{"compound": "MnFe₄Ni (010)", "space_group": "Amm2", "system": "5.7 Å thick layer", "method": "PBEsol", "surface energy [J/m²]": 2.71}
{"compound": "K₂PdTe₂ (100)", "space_group": "Immm", "system": "12.0 Å thick layer", "method": "PBEsol", "surface energy [J/m²]": 0.60}